EtSH adsorbed on fluorinated monoclinic HfO2(-111), with 18.3 F per nm² (coverage 0.76 per nm², intact) was studied in r2SCAN+rVV10 (remark: the surface is metastable, as it has a lower form; a bond of the surface opens), where its shortest S(adsorbate)-Hf(surface) bond length equals 2.91 Å.